Computed values

1. Zn3 Zr2 (P4/mbm), neutral Zn_Zr center, 30-atom cell: GGA-PBEsol N(E) within ~0.4 eV of EF 0.595 states/eV per atom
2. MgIn5Se8 (I-4m2), neutral Se vacancy (next to 3 In and 1 Mg), 28-atom cell: OFR2 N(E) within ~0.4 eV of EF 0.204 states/eV per atom